initially bare InP(110), after adsorbing 10.9 Cl per nm², removal of one surface atom as InCl3(g), 1.47 nm² cell by RPBE//r2SCAN+rVV10 (remark: not checked against measurements; a rebuilt layer, which a real surface needn't reach; an upper bound) -> removal energy (at the easiest site found, with any ligands taken from the surface) 0.11 eV